{"formula": "monoclinic HfO₂", "sg": "P2₁/c", "case": "complex of lanthanum substituting for hafnium and fluorine substituting for oxygen (LaHf–FO), charge -1, spin 1/2, on the O site with 3 Hf at a mean 2.08 Å, about C1 symmetry, nucleus: La with 6 O at 2.22 to 2.43 Å and 1 F at 2.34 Å, part of the defect, 4.23 Å from the atom with the most spin", "xc": "HSE06", "remark": "hardly checked against measurements for such a metal; this charge is never the stable one; the isotropic part lacks core polarization", "¹³⁹La Fermi contact hyperfine coupling [MHz]": -0.39, "b(¹³⁹La) (A∥ = a_iso + 2b) [MHz]": 0.14}
{"formula": "dimerized Si₀.₅Ge₀.₅(100)-(2×1) with all dimer atoms singly capped by hydrogen", "case": "etch step (*Ge)(*Si)(*SiH)GeF + HF(g) + H2O(g) → (*Ge)(*Si)GeF2 + *SiH2 + H2O(g) (HF breaking the Ge-Si dimer bond, with H2O as the proton's relay), at the Ge that starts bonded to F at 1.77, Si at 2.40, Si at 2.46 and Ge at 2.44 Å, whose 2.46 Å bond breaks, 1.22 nm² cell", "xc": "RPBE//r²SCAN+rVV10", "remark": "not checked against measurements; one random arrangement of the alloy", "co-adsorption energy of the two reactant molecules (negative if bound) [eV]": -0.43, "reaction energy from separated reactants to separated products [eV]": -0.28, "energy of reaction from infinitely separated reactants to surface-bound products prior to desorption [eV]": -0.23, "energy required to desorb the volatile reaction product [eV]": -0.05}
{"formula": "alpha-Al₂O₃", "sg": "R3̄c", "case": "complex of magnesium substituting for aluminum and germanium substituting for aluminum (MgAl–GeAl), in its lowest form at each charge", "xc": "HSE06", "remark": "not checked against measurements", "lowest eigenvalue of the elastic dipole tensor in charge state 0 (positive for lattice expansion) [eV]": 7.5, "intermediate principal elastic dipole component, charge 0 (sign convention: positive = expansive) [eV]": 9.0, "P1 in the 0 charge state (elastic dipole principal values ordered P1 ≥ P2 ≥ P3, positive for dilatation of the crystal) [eV]": 9.0}
{"formula": "aqueous cleavage of the Si-C bond of SiF3-CH=CH2 (a cluster model of a low-k film, as made or after a plasma) by HF", "case": "3 further explicit waters, etchant at 1 mol/L, associative path", "xc": "ωB97M-V/SMD//B3LYP-D4", "remark": "this method missed its lab check; in ωB97M-V/SMD it lies below a neighboring minimum, so is no barrier from that side", "ΔG at 25 °C from the separated reactants to the first transition state (Si–F bond formation with hydrogen transfer) [kJ/mol]": 32.1}